LaHCl (P4/nmm) was studied in r2SCAN meta-GGA, where its magnetic moment per atom equals 0.00 μB per atom.

Within r²SCAN+rVV10, Bi5 Hg2 Li3 Na2 (P3m1, trigonal) is found to have a magnetic moment per atom of 0.00 μB per atom.